rev-vdW-DF2 gives an ordered monolayer of the amine C12H27N (R-NH2 → RNH2*, R = dodecyl) on adsorbate-free NiAl(110) (2-molecule cell, 3.46 molecules/nm²) (remark: this kind of calculation missed its lab check) a monolayer thickness d between the uppermost atoms of the uncoated substrate and of the molecules, neglecting H of 11.1 Å. r²SCAN gives chlorine trapped by the tantalum vacancy in trigonal ditantalum carbide (Ta2C) (P-3m1) (Cl adjacent to 3 Ta and 3 C) a QTAIM atomic charge q(Cl) of -0.82 e and a V_Bader(Cl) of 16.9 Å^3. r²SCAN+rVV10 predicts that an O atom (bonded to Mo; accepting an H bond from N; one of 2 alike) of intact adsorbed MoO2Cl2 on GaN(10-10) slab with each top Ga terminated by a single NH2 and each top N by a single H (θ = 1.01 nm⁻²) has an internuclear distance of the oxygen-molybdenum bond of 1.72 Å, a H···A distance as acceptor A in N–H···A of 2.14 Å and a height along the surface normal, measured from the adsorbate-free slab's topmost heavy atom of 0.7 Å. PBEsol predicts that the band of the rock of CH3 bonded to N (the 4th highest in wavenumber of 4 such; 5 modes per cell) at the reacting site after the step Hf(NMe2)4 → Hf(NMe2)3* + NMe2* on clean Ir(111) (cell covering 1.0 square nanometres) (remark: such values missed their lab check in r2SCAN+rVV10; the product may have lower forms) has a harmonic freq. (intensity-weighted avg.) of 1036 cm^-1. r²SCAN+rVV10//rev-vdW-DF2 predicts that atomic Rh adsorbed on Al/Rh-terminated RhAl(110) precovered with 3.0 Cl per nm² (1.01 nm² of surface per periodic cell) (remark: the same calculation in rev-vdW-DF2 missed its lab check on clean surfaces) has a formation energy referenced to solid Rh of 1.11 eV and a change in adsorbate binding energy from the clean surface (positive = weakened, negative = strengthened) of 0.03 eV. r²SCAN-D4/SMD//B3LYP-D4 predicts that the aqueous cleavage of the Si-H bond of Si(OH)-H on an edge of a ten-atom cage cut from silicon and capped with H, as on a (100) face (a cluster model of silicon) by HF2⁻ with NH4⁺ (3 more waters included explicitly, 1 mol dm⁻³ etchant with its components already associated, proceeds directly with no adduct) (remark: this method missed its lab check; the change with temperature is unreliable) has a per-bond log10 TST rate (rate in s⁻¹) for 1 M preassociated etchant at T = 80 °C of -0.2. r²SCAN+rVV10 predicts that a substrate-free HfO2 film 6 cation layers thick, cut parallel to the (-111) plane of the monoclinic P21/c crystal (after adsorption of 2 H2O per 44 Å² on each of the two surfaces) (remark: not checked against measurements; sensitive to the arrangement of H; the k-mesh can miss a band edge) has a bulk-referenced electron affinity (average of the two surfaces) of 1.95 eV. harmonic transition-state theory on optB88-vdW//rev-vdW-DF2 predicts that the bond scission of adsorbed HCN that gives CH* and N* on platinum (111) (remark: the same calculation in rev-vdW-DF2 missed its lab check on barriers) has a lg(k_fwd/s⁻¹) at 200 °C of -3.9, a lg(k_fwd/s⁻¹) at 300 °C of -1.0, a lg(k_fwd/s⁻¹) at 400 °C of 1.0, a log10 k_b (s⁻¹ per site, unit coverages) at 300 °C of -3.6 and a log10 of the reactive sticking coefficient at 300 °C of -8.6. HSE06 ΔSCF on r²SCAN geometries gives an O atom (of a hydroxyl; neighbours Zn at 1.95 Å (which has 4 O), Zn at 1.97 Å (4 O), Zn at 2.03 Å (4 O); H at 1.028 Å; 1.03 Å from the defect) at interstitial H (charge +1; as a hydroxyl; nearest metals Zn at 2.3 Å, Zn at 2.4 Å, Zn at 2.6 Å, Zn at 2.6 Å and Zn at 2.6 Å) in amorphous indium-zinc oxide (1:2 In:Zn) (remark: a learned potential made the glass; without the cell's charged background, about 0.2 eV higher per unit of positive charge) an O 1s core-level shift (CLS) from the mean O binding energy in the pristine film of 1.79 eV. PBEsol at r²SCAN's lattice predicts that the Hf_Al–B_Al center in wurtzite aluminium nitride (P6_3mc) (charge -1, C1 symmetry, atom: the defect's B, with 3 N, 1 Al and 1 Hf as neighbours) (remark: the ground state's spin is unsure) has an ω_E (stiffest axis, all other atoms clamped) of 684 cm^-1. RPBE predicts that a single Ag adatom on Al(111) under 1.5% of biaxial compression (remark: the same calculation in r2SCAN+rVV10 missed its lab check on metal adatoms) has an energy change on adsorbing an isolated atom on the surface (negative if bound) of -1.754 eV. rev-vdW-DF2 with HSE06 band edges predicts that the O_i defect in cubic Mg3CdTe4 (P-43m) (ordered alloy, chemical potentials referenced to the elemental phases) (remark: a lower state may be missing; not checked against measurements) has an E_form (E_F at midgap) of -1.36 eV and a lowest-formation-energy charge state at midgap of -2 e. RPBE on r²SCAN geometries predicts that niobium interstitial migration in orthorhombic molybdenum hemicarbide (Mo2C) (Pbcn) (b > c > a) (remark: not checked against measurements) has a migration barrier E_m (∥ [20-1]) of 1.43 eV, an activation energy for migration in three dimensions of 1.48 eV, a solution energy at the highest saddle point, relative to bulk Nb of 6.45 eV, an energy of the true interstitial relative to the lowest-energy configuration, in which it occupies a host site of 0.62 eV and a migration barrier for purely interstitial diffusion, without occupying a host lattice site of 0.86 eV. r²SCAN+rVV10//rev-vdW-DF2 predicts that the reaction AlH(Cp)* → Al(Cp)* + H* on Al/Cu-terminated θ-CuAl2(101) (remark: this method puts whole depositions too far uphill) has a Δ_rE for separately adsorbed species of -0.28 eV. r²SCAN+rVV10 gives a bilayer of H-WSTe (S-W-Te from the bottom) in AbA BcB stacking (stacking order: bottom → top, anions: uppercase) (remark: not checked against measurements; rough, as the gap is nearly or fully closed) an electrostatic potential step Δφ across the slab (vacuum above minus below) of 2682.8 mV and a Δn_e transferred from the lower to the upper layer of 7.52 ×10¹² cm⁻². LAK on r²SCAN geometries predicts that an O atom (bonded to 1 In and 3 Zn at 2.02 to 2.23 Å) in amorphous indium-zinc oxide (1:1 In:Zn) (quenched structure 6, no defects) (remark: such values missed their lab check; a learned potential made the glass) has a ¹⁷O C_Q of 3.02 MHz. r²SCAN+rVV10 predicts that an adsorbed Al3 cluster on the basal plane of monolayer 1T-SnS2 (unreacted on the surface) (remark: this method missed its lab check; rests on an intact structure that is metastable against reacting with the surface; the flat form isn't level) has an energy difference between heaped or upright and flat-lying structures (former minus latter) of -0.48 eV. HSE06 predicts that the Pt_Ga defect in zinc-blende gallium monophosphide (spin state with total moment 2 μB for defect charge +1 and 3 μB for defect charge 0) (remark: the spin is unsure; such values missed their lab check) has a lattice relaxation energy in charge state +1, starting from the relaxed structure of charge state 0 of 0.13 eV, an electron–phonon coupling strength (Huang–Rhys factor) in charge state +1, from the geometry of charge state 0 of 6.4, an energy of the effective phonon mode at charge +1, 1D configuration coordinate for the +1/0 transition of 17 meV, a lattice relaxation energy in charge state 0, starting from the relaxed structure of charge state +1 of 0.14 eV, an electron–phonon coupling strength (Huang–Rhys factor) in charge state 0, from the geometry of charge state +1 of 7.0 and an energy of the effective phonon mode at charge 0, 1D configuration coordinate for the +1/0 transition of 19 meV. r²SCAN predicts that H_i in a-In-Ga-Sn-O (In:Ga:Sn = 4:1:1) (mean across samples) (remark: a learned potential made the glass; not checked against measurements; the RPA puts such levels lower in energy; some of its traps are shallow in r2SCAN, and may ionise in a larger cell) has an E_C − ε(+1/-1) with each charge state at its lowest-energy site of -1.00 eV. HSE06 on r²SCAN+rVV10 geometries gives Mg/V co-substituted AlN in the layered hexagonal phase, kept flat, with cation-site fractions of 8.33% and 4.17%, respectively (unstressed, disorder represented by a single Al42Mg4V2N48 quasirandom cell) (remark: not checked against measurements) a VBO vs. wurtzite phase, anion-site alignment of 0.98 eV and a CBO with respect to the wurtzite phase (anion-aligned, positive if higher than in wurtzite) of -0.41 eV. transition-state theory with Eckart tunneling on ωB97M-V//ωB97X-D3(BJ) predicts that the gas-phase reaction Ga(CH3)(NH2)2 + NH3 → Ga(NH2)3 + CH4 (remark: this method missed its lab check on rates) has a log₁₀ of the second-order rate constant (cm³ molecule⁻¹ s⁻¹) in the infinite-pressure limit at 100 °C of -28.5, a log₁₀ of the second-order rate constant (cm³ molecule⁻¹ s⁻¹) in the infinite-pressure limit at 200 °C of -25.5, a log₁₀ of the second-order rate constant (cm³ molecule⁻¹ s⁻¹) in the infinite-pressure limit at 300 °C of -23.4 and a log₁₀ of the second-order rate constant (cm³ molecule⁻¹ s⁻¹) in the infinite-pressure limit at 400 °C of -21.9. r²SCAN on HSE06 geometries gives the N_O–Mg_Hf center in hafnium zirconate (HfZrO4) (Pc) (polar orthorhombic phase, Hf and Zr in alternate (001) planes, charge +2, spin 1/2, on the O site with 2 Hf and 1 Zr at a mean 2.11 Å, about C1 symmetry, nucleus: Zr with 7 O at 2.09 to 2.29 Å, 3.02 Å from the atom with the most spin) (remark: the isotropic part is numerically unsure by about 3 MHz; the isotropic part lacks core polarization; in a test radical the isotropic part was over 25% off the all-electron value) a ⁹¹Zr isotropic hyperfine coupling constant of -21.2 MHz. TASK on r²SCAN geometries gives Zn2SnO4 (P4122) with Si replacing 12.5% of the Sn atoms, i.e. 1.5×10²¹ Si atoms per cm³ (periodically repeated neutral dopants, lattice constants fixed at the undoped r2SCAN values, no SOC) (remark: the same calculation in HSE06 missed its lab check; other states lie between the host-like edges) a calculated change in the gap between the host-like VBM and CBM on doping of 0.017 eV. PBEsol predicts that the band of the bend of OH bonded to In and Zn (the higher in wavenumber of 2 such; one mode per cell) at the reacting site after the step O-H* + O-SiH2(NEt2)* → (O)2SiH2* + HNEt2 (earlier: SiH2(NEt2)2 binds at O-H and loses NEt2 as HNEt2) on amorphous InGaZnO4 with 6.9 OH per nm² (1.2 nm² cell) (remark: not checked against measurements; one small patch, and a learned potential made the glass; the product may have lower forms) has an absolute IR intensity A per cell (E-field perpendicular to the surface) of 0.4 km/mol.